First-principles data

r²SCAN predicts that an O atom (bonded to 2 In and 1 Ga; 3.09 Å from the defect) at an O vacancy (charge 0; the missing O was bonded to 2 In and 1 Ga; nearest metals In at 1.4 Å, Ga at 1.7 Å, In at 2.2 Å, Ga at 3.7 Å and Ga at 3.7 Å) in amorphous InGaZnO4 (a-InGaZnO4) (remark: not checked against measurements; a learned potential made the glass; with the core hole its sign may differ) has an initial-state O 1s binding energy relative to the average for oxygen in the defect-free film of 0.10 eV and an initial-state O 1s core-level shift (CLS) from the same atom's binding energy in the pristine structure of -0.01 eV.